* HfZrO4 (HZO) (space group Pc, #7), V_Zr-W_Hf associate, an ordered alloy: HSE06 (remark: v_Zr can rearrange into a lower defect; a level of W_Hf–v_Zr may be missing) binding energy (positive if they attract) (Fermi level at mid-gap) 1.82 eV
* ferroelectric orthorhombic hafnium oxide, V_Hf-Zr_Hf associate: PBE0 (remark: Zr_Hf–v_Hf can rearrange into a lower defect; v_Hf can rearrange into a lower defect) binding energy (positive if they attract) (Zr_Hf(0) + v_Hf(-2) → Zr_Hf–v_Hf(-2)) 0.09 eV
* quartz (silica) (space group P3_221, #154), Zr_Si-C_O associate: HSE06 binding energy (positive if they attract) (Fermi level at mid-gap) -0.53 eV, binding energy (positive if they attract) (between neutral defects) -0.53 eV
* A-lanthanum oxide, Si_La-Hf_La associate: PBE0 (remark: the host may rearrange around Hf_La–Si_La(0)) binding energy (positive if they attract) (Hf_La(+1) + Si_La(-1) → Hf_La–Si_La(0)) 0.74 eV